First-principles data

compound & space group & system & method & result \\
\hline
MgPb3S3Se & R3m & +4.5% biaxial strain in the (0001) plane, other dimensions held & PBEsol & threshold energy for strong absorption (10 per micrometer) 1.881 eV; R at 589 nm 47.27 %; refractive index at a wavelength of 589 nm 5.243; k at 589 nm 0.895; refractive index at a wavelength of 193 nm 1.250; k at 193 nm 1.455 \\
BaO3Sr3 & Imm2 & - & WC & computed direct gap E_g,dir 0.272 eV \\